Computed values

Task: estimate the LAK on r²SCAN geometries result for an O atom (bonded to 1 In and 2 Ga; 2.75 Å from the defect) at an O vacancy holding one H (charge +1; as H on metal; the missing O was bonded to 3 Ga and 1 Zn; nearest metals Ga at 1.8 Å, Ga at 2.2 Å, Ga at 2.3 Å, Zn at 2.3 Å and Ga at 2.9 Å) in amorphous In-Ga-Zn oxide (In:Ga:Zn = 1:3:2) (remark: such values missed their lab check; a learned potential made the glass).
Answer: nuclear quadrupole coupling constant C_Q of ¹⁷O 5.06 MHz

Q: What does HSE06 on r²SCAN+rVV10 geometries give for the tetragonal polymorph of HfO$_2$ (P42/nmc) with 12.5% of its cation sites taken by Y and 12.5% by Nb (zero pressure, one Hf$_{24}$Y$_4$Nb$_4$O$_{64}$ SQS) (remark: the same calculation in r2SCAN+rVV10 missed its lab check)?
A: The ΔE vs. Pca2_1 is 3.1 meV per formula unit.

Task: estimate the r²SCAN ΔSCF on r²SCAN+rVV10 geometries result for a Cl atom (bonded to 3 Ru of the surface) of reacted WOCl4 (split into Cl3OW (on O and Ru) and Cl (on Ru)) on Ru(0001) with a quarter monolayer of atomic oxygen adsorbed at hcp hollows in a (2×2) arrangement (surface coverage 0.99 nm⁻²) (remark: its lab check passed, but had no case like this; other products may be lower).
Answer: E$_B$(Cl 2p3/2) (E$_F$ = 0, calibrated to one experimental line) 198.41 eV

Task: estimate the ωB97M-V//r²SCAN+rVV10 result for the reaction YCl2* + F* + HCl(g) → YCl3* + HF(g) at a top Y atom (originally bonded to 8 F) on YF$_3$(010) surface (lateral cell area of 1.66 nm²) (remark: not checked against measurements).
Answer: ΔE$_{rxn}$ for the ligand-uptake step 0.10 eV

Q: What does r²SCAN+rVV10//rev-vdW-DF2 give for cyclo[C(CHCH3)CHCHCHCH] adsorbed on Al/Ni-terminated NiAl(110) precovered with 2.1 I per nm² (0.94 nm² cell) (remark: the same calculation in rev-vdW-DF2 missed its lab check on clean surfaces)?
A: The binding energy to the surface (negative if bound) is -1.72 eV and the change in adsorption energy relative to the clean surface (positive = weaker binding) is -0.11 eV.

Task: estimate the vdW-DF2 result for HCHO adsorbed on the bare (111) facet of Ir (undissociated, 0.98 molecules/nm²) (remark: the same calculation in r2SCAN+rVV10 missed its lab check; at best metastable, as a reacted form is lower in r2SCAN+rVV10).
Answer: ΔE$_{ads}$ (negative means binding) -0.37 eV

Q: What does LAK on r²SCAN geometries give for an In atom (bonded to 5 O; 2.68 Å from the defect) at an O vacancy holding two H (charge +2; as one H on metal and a hydroxyl; the missing O was bonded to 3 In; nearest metals In at 2.0 Å, In at 2.1 Å, In at 2.3 Å, Zn at 3.1 Å and In at 3.2 Å) in InGaZnO$_4$ (amorphous) (remark: such values missed their lab check, which had only other elements; a learned potential made the glass)?
A: The ¹¹⁵In quadrupole coupling C_Q (eQV_zz/h) is -176 MHz.

Task: estimate the ωB97M-V/SMD//B3LYP-D4 result for the aqueous oxidation of the Si-H bond of Si(OSiH3)3-H (a cluster model of silicon's native oxide) by H2O2 with HCl (3 further explicit waters, etchant at 1 mol/L, its parts already together, an alternative to the lowest path found, one-step oxidation) (remark: this method missed its lab check; probably too high, as this functional overestimates saddles with a long O-O bond).
Answer: effective activation Gibbs energy at 25 °C (maximum rise above the lowest preceding minimum, reactants included) 141.4 kJ mol⁻¹

Q: What does LC-ωPBE-D3(BJ)/SMD//B3LYP-D4 give for the H$_3$O⁺-assisted cleavage of the Si–N bond of Si(NH$_2$)(OH)$_2$-NH$_2$ (a Si3N4 model cluster) by HF in water (reactants plus 3 explicit H2O, preformed etchant complex conc. 1 M, associative mechanism, alt. to lowest path found) (remark: this method missed its lab check; ωB97M-V's Si-N barriers are far below those from measured etch rates)?
A: The effective activation Gibbs energy at 25 °C (maximum rise above the lowest preceding minimum, reactants included) is 53.2 kJ mol⁻¹.

Q: What does transition-state theory on HSE06-D3(BJ)//r²SCAN+rVV10 give for MoO2Cl2 adsorbed on a full inhibitor layer of aniline (bound by aniline + OH* → C6H6N* + H2O; 4.5 per nm²), less one molecule per cell, on a-Al$_2$O$_3$ slab with 7.2 surface OH per nm² (surface cell area 1.11 nm², p = 10 Pa) (remark: not checked against measurements; one patch of a glass that a learned potential made; the slab has a lower form; with estimated vibrations)?
A: The common logarithm of the fraction of sites occupied by the intact molecule at equilibrium at 400 °C, disregarding reactions is -9.8.

Task: estimate the optB86b-vdW on r²SCAN geometries result for Al at the vanadium position (Al$_{V}$) in NV [P-6m2] (remark: not checked against measurements; a structure wasn't relaxed in its final electronic state).
Answer: E$_{sol}$(Al), μ_Al = E$_{bulk}$(Al), μ_V = E$_{bulk}$(V) 2.40 eV

Q: What does DD-r²SCAN give for Nb on Hf's site next to a vacancy of O in monoclinic HfO2 [P21/c] (on the O site with 4 Hf neighbours at a mean 2.20 Å, net spin 0 μB at charge +1 and 1 μB at charge 0) (remark: such values missed their lab check)?
A: The E$_{rel}$ (q = +1, from the q = 0 geometry) is 0.87 eV, the Huang–Rhys S of the final charge state +1 after a vertical transition at the geometry of charge state 0 is 18, the effective phonon energy ħΩ in charge state +1, along the +1/0 configuration coordinate is 39 meV, the E$_{rel}$ (q = 0, from the q = +1 geometry) is 0.86 eV, the Huang–Rhys S of the final charge state 0 after a vertical transition at the geometry of charge state +1 is 19 and the effective phonon energy ħΩ in charge state 0, along the +1/0 configuration coordinate is 37 meV.

Q: What does ωB97M-V//ωB97X-D3(BJ) give for TiF$_2$(NH$_2$)⁺ → F⁺ + TiF(NH$_2$) in the gas phase (remark: not checked against measurements)?
A: The 0 K dissociation energy is 15.67 eV.

Q: What does RPBE//r²SCAN+rVV10 give for the etch step (*Si)GeCl3 + Cl2(g) → *SiCl + GeCl4(g) (Cl2 breaking the last Ge-Si back bond) on mono-H-terminated Si(111), one H per top-layer Si (lateral cell area of 1.15 nm²) (remark: not checked against measurements)?
A: The binding energy of the reactant on the surface before reaction (negative if bound) is 0.16 eV and the overall reaction energy, separated reactants to separated products is -2.79 eV.

Task: estimate the transition-state theory on rev-vdW-DF2//r²SCAN+rVV10 result for the reaction N-H* + ZrCp(NMe2)3 → N-Zr(C5H5)(NMe2)2* + HNMe2 (first ligand exchange) on AlN(10-10) passivated with NH$_2$ on Al and H on N, one on each top-layer atom (0.93 nm² slab cell) (remark: r2SCAN+rVV10 missed its lab check on barriers).
Answer: common logarithm of the rate constant in s⁻¹ for the adsorbed reactant to cross the barrier at 100 °C -0.6, common logarithm of the rate constant in s⁻¹ for the adsorbed reactant to cross the barrier at 200 °C 2.1, common logarithm of the rate constant in s⁻¹ for the adsorbed reactant to cross the barrier at 300 °C 3.9 and common logarithm of the rate constant in s⁻¹ for the adsorbed reactant to cross the barrier at 400 °C 5.1

Task: estimate the rev-vdW-DF2 result for CHNH/Co(0001) (remark: this method missed its lab check).
Answer: reaction energy to form it from the gases CH$_4$, NH$_3$ and H$_2$ 1.11 eV

Task: estimate the optB88-vdW//r²SCAN+rVV10 result for the reaction Ru(EtCp)2 → C14H17Ru* + H* (by C-H scission, on the surface's metal atoms; Ru(EtCp)2 = bis(ethylcyclopentadienyl)ruthenium) at a full inhibitor layer of hexanethiol (bound by HexSH → C6H13S* + ½ H2; 5.6 per nm²) on TiN(100) (clean surface) (lateral cell area: 1.78 nm²) (remark: not checked against measurements; from a constrained structure, not a true saddle).
Answer: E$_{TS}$ relative to the separated reactants 6.47 eV and TS energy on the inhibited surface relative to that on the uninhibited surface, each at its best site 6.25 eV

Task: estimate the HSE06 (partly with r²SCAN force constants) + T-matrix and Boltzmann transport result for Sb at the B position (Sb$_{B}$) in c-BN (net charge: +1, unpaired electrons: 1, free-carrier scattering omitted) (remark: the same calculation in r2SCAN missed its lab check on dopants that give free carriers; the defect's scattering is probably a little low; leaves out scattering by the defect's spin or reorientation; from a small supercell, whose images affect the defect strongly).
Answer: number density of defects degrading the 300 K lattice thermal conductivity by 10% 2.1e+18 per cm³ and number density of defects degrading the 300 K lattice thermal conductivity by 50% 3.7e+19 per cm³

Task: estimate the transition-state theory on optB88-vdW//r²SCAN+rVV10 result for the reaction [C2H3O2]* + Ru(tmm)(CO)3 → [C2H3O2]Ru(tmm)(CO)2* + CO (Ru(tmm)(CO)3 = tricarbonyl(trimethylenemethane)ruthenium) at a full inhibitor layer of acetic acid (bound by AcOH + OH* → C2H3O2* + H2O; 4.1 per nm²), less one molecule per cell, on Mo native oxide, modeled as a-MoO$_3$ with 4.1 OH/nm² (surface cell area 1.46 nm², p = 10 Pa) (remark: not checked against measurements; a structure isn't fully relaxed; an unconfirmed saddle; one patch of a glass that a learned potential made; the reference layer relaxed to a lower form; with estimated vibrations).
Answer: log10 of the surface reaction rate constant relative to the adsorbed state, k in s⁻¹, T = 250 °C -3.3

Task: estimate the LAK on r²SCAN geometries result for Ge (Fd-3m) with Ga on 0.463% of the Ge sites (2.0×10²⁰ cm⁻³) (periodic array of neutral dopants, at the undoped r2SCAN lattice, no spin-orbit coupling, conduction band edge taken at L) (remark: not checked against measurements).
Answer: theoretical undoped host band gap 0.754 eV

Q: What does r²SCAN+rVV10 give for the reaction H2S(g) → SH* + H* (dissociative adsorption; SH goes to the In atom and H to the P atom) at two top atoms that surface each other across a trough (bare In and bare P) on clean (110) surface of InP (periodic cell with a 1.47 nm² cross section) (remark: its k-points omit Γ, so the gap may be too wide)?
A: The theoretical thin-slab E$_g$ including surface states prior to reaction is 1.96 eV, the theoretical thin-slab band gap with surface states for the activated complex is 1.95 eV and the theoretical E$_{gap}$ (thin slab, incl. surface states, products adsorbed) is 1.84 eV.

Task: estimate the r²SCAN result for Mo at the Zr position (Mo$_{Zr}$) in monoclinic O$_2$Zr [P2$_1$/c] (M$_{tot}$ = 1 μ_B at q = +1, M$_{tot}$ = 2 μ_B at q = 0) (remark: such values missed their lab check).
Answer: E$_{rel}$ (q = +1, from the q = 0 geometry) 0.88 eV, Huang–Rhys S of the final charge state +1 after a vertical transition at the geometry of charge state 0 16, effective phonon energy ħΩ in charge state +1, along the +1/0 configuration coordinate 46 meV, E$_{rel}$ (q = 0, from the q = +1 geometry) 0.93 eV, Huang–Rhys S of the final charge state 0 after a vertical transition at the geometry of charge state +1 18 and effective phonon energy ħΩ in charge state 0, along the +1/0 configuration coordinate 46 meV

Task: estimate the r²SCAN+rVV10 result for the etch step *MoO + *F → MoOF(g) (the Mo is an adatom, and takes F from the terrace) on Mo(110) bearing 3.6 terrace F per nm² (lateral cell area of 1.12 nm²) (remark: not checked against measurements).
Answer: ΔE$_{rxn}$ (to adsorbed products) -0.21 eV and reaction energy, final state the adsorbed product in its most stable form found -0.55 eV

Task: estimate the r²SCAN+rVV10//rev-vdW-DF2 result for SiCl$_2$OH* → SiClOH* + Cl* on the Mo/Si-terminated (110) surface of tetragonal MoSi$_2$ (remark: the same calculation in rev-vdW-DF2 missed its lab check; the saddle is mainly another motion than the bond's breaking).
Answer: activation energy from the adsorbed reactant 0.02 eV